Formula; Space group; System; Functional; Remark; Mobility of electrons in the photodiode [cm²/(V s)]; Mobility of holes in the photodiode [cm²/(V s)]
CaPb₄Te₅; I4/mmm; wavelength: 850, thickness: 600, diameter: 5, bias: 1.2, gap: HSE06, bands: hse06; AMSET (on HSE06's bands); -; 669.9; 193.2
Ge₃₁Si; I-43m; wavelength: 940, thickness: 600, diameter: 5, bias: 1.2, gap: HSE06, bands: hse06, electron mobility: 3900, hole mobility: 1900; a device simulation on DFT inputs; with an input set by hand; 3900.0; 1900.0
BiCdO₃; R3; wavelength: 430, thickness: 400, diameter: 20, bias: 0.8, gap: HSE06, bands: semilocal; AMSET (on r2SCAN's bands); -; 29.3; 7.2
Mg₂O₆SbTl; R3; wavelength: 266, thickness: 1000, diameter: 30, bias: 2, gap: HSE06, bands: semilocal; AMSET (on r2SCAN's bands); -; 118.3; 3.5
AlCl₂H; Immm; wavelength: 193, thickness: 2000, diameter: 80, bias: 5, gap: HSE06, bands: semilocal; AMSET (on r2SCAN's bands); -; 9.0; 9.6
orthorhombic LaInO3; Pnma; wavelength: 193, thickness: 2000, diameter: 80, bias: 5, gap: HSE06, bands: semilocal; AMSET (on r2SCAN's bands); -; 50.0; 10.8
Ca3PbSe4; Pm-3m; wavelength: 980, thickness: 1000, diameter: 20, bias: 1, gap: HSE06, bands: hse06; AMSET (on HSE06's bands); -; 664.5; 586.9
CdO₅Sn₂; Cmcm; wavelength: 355, thickness: 2000, diameter: 80, bias: 5, gap: HSE06, bands: semilocal; AMSET (on r2SCAN's bands); -; 219.9; 12.3
AlMgSbTe; Pmn2₁; wavelength: 355, thickness: 2000, diameter: 80, bias: 5, gap: HSE06, bands: semilocal; AMSET (on r2SCAN's bands); -; 188.9; 117.8
MgSnSb2; I-42d; wavelength: 850, thickness: 1000, diameter: 20, bias: 1, gap: HSE06, bands: hse06; AMSET (on HSE06's bands); -; 4241.3; 324.0
I₂Sn₂Te; R-3m; wavelength: 630, thickness: 500, diameter: 5, bias: 0, gap: HSE06, bands: semilocal; AMSET (on r2SCAN's bands); -; 58.0; 62.3
Cl₃CsGe; I-43m; wavelength: 430, thickness: 500, diameter: 20, bias: 1.2, gap: HSE06, bands: semilocal; AMSET (on r2SCAN's bands); -; 21.6; 54.1
Hf3O3N2; Cmcm; wavelength: 248, thickness: 2000, diameter: 50, bias: 3, gap: HSE06, bands: semilocal, shift: 0.26; AMSET (on r2SCAN's bands); with an input set by hand; 40.7; 41.7
Bi₃InS₆; R3m; -; AMSET (on HSE06's bands); -; 93.4; 51.9
InS₂Y; R-3m; wavelength: 355, thickness: 2000, diameter: 50, bias: 3, gap: HSE06, bands: semilocal; AMSET (on r2SCAN's bands); -; 7.9; 38.2
BaO; P6₃/mmc; wavelength: 248, thickness: 2000, diameter: 80, bias: 5, gap: HSE06, bands: semilocal; AMSET (on r2SCAN's bands); -; 41.9; 5.5
Ge₂N₄Zr; R-3m; wavelength: 355, thickness: 2000, diameter: 50, bias: 3, gap: HSE06, bands: semilocal; AMSET (on r2SCAN's bands); -; 314.1; 53.4
Ba₂FInO₃; P4/nmm; -; AMSET (on r2SCAN's bands); -; 29.8; 10.2